antiferrodistortive strontium titanium oxide, Os on the Ti site (OsTi), charge +2, spin 1, about C1 symmetry, nucleus: Ti with 6 O at 1.88 to 2.01 Å, 3.94 Å from the atom with the most spin by HSE06 (remark: hardly checked against measurements for such a metal; some of the distortion may be the host's own) → isotropic ⁴⁷Ti hyperfine coupling a 0.81 MHz, axial ⁴⁷Ti hyperfine coupling b (A∥ = a + 2b) -0.03 MHz